Calculated properties

Calculations on Sn substituting for Mg (4-fold site) in Ba2Mg3In4Al in C222 (1 in 9) with PBEsol yield a density of states within about 0.4 eV of the Fermi level of 0.417 states/eV per atom. Calculations on a neutral Ca vacancy in calcium hafnium oxide in Imma (30 atoms per supercell) with r²SCAN yield a net spin moment of the cell of 2 μB and a largest spin moment on one atom of 0.612 μB. With PBEsol, we obtain for bismuth scandium oxide in R3c an energy of formation of -2.46 eV/atom. With r2SCAN+D3(BJ), we obtain for a sheet of BiSb3S3Te3 in Pm (1 layer) a cleavage energy of 0.28 J/m2. With HSE06, we obtain for a Bi atom occupying a Se lattice site in AISe in R-3m (doped with 12.5% bismuth) a density of states within about 0.4 eV of the Fermi level of 0.260 states/eV per atom. Calculations on an Ag atom occupying a Zn lattice site in kesterite copper zinc tin sulphide (site fraction 1/4) with HSE06 (remark: doubtful: it includes the strain energy of another functional's geometry) yield a substitution energy of 2.21 eV. With LDA, we obtain for the (110) surface plane of Ag-In compound AgIn<sub>5</sub> in P4/mmm (6.9-Å-thick slab) (remark: doubtful: it includes the strain energy of another functional's geometry) a surface energy of 0.63 J/m2. With SG4, we obtain for the (100) surface of Al4PAs2Sb in I-42m (8.6 Å film) a work function of 4.79 eV. Calculations on a TlSe-type InGaTe<sub>2</sub>(100) slab in I4/mcm (12.4-Å-thick slab) with PBEsol yield an ionization energy of 4.75 eV. With PBEsol, we obtain for the (110) surface plane of Ta-W compound Ta<sub>3</sub>W<sub>5</sub> in P4/mmm (4.5-Å-thick slab) a surface energy of 3.29 J/m2. With r²SCAN, we obtain for a neutral Mo vacancy in Ta<sub>2</sub>MoN<sub>3</sub> (tantalum molybdenum nitride) in P-62m (36-atom host supercell, chemical potentials taken from the elemental phases) a defect formation energy of 0.28 eV. Calculations on a Ta atom occupying a vanadium lattice site in copper(II) orthovanadate in P2<sub>1</sub>/c (site fraction 1/4) with r²SCAN (remark: not the ground state) yield a net spin moment of the cell of 6 μB and a largest spin moment on one atom of 0.686 μB. Calculations on a Pb atom occupying an Al lattice site (site 6 of 6) in Al<sub>8</sub>P<sub>7</sub>As in Amm2 (site fraction 1/16) with LDA (remark: doubtful: it includes the strain energy of another functional's geometry) yield a substitution energy of 2.37 eV. With HSE06+D3, we obtain for Si<sub>3</sub>GeS<sub>4</sub> in C2 a mean distance from Si to its 4 nearest neighbours of 2.263 Å and a mean distance from Ge to its 4 nearest neighbours of 2.323 Å. With r²SCAN, we obtain for the Zr-Ni-Ag compound Zr<sub>2</sub>Ni<sub>2</sub>Ag in P4/mbm an energy of formation of -0.37 eV/atom. Calculations on La<sub>2</sub>Sc<sub>2</sub>HfZrPt<sub>4</sub> in C222 with vdW-DF-cx yield a computed band gap of 0.00 eV.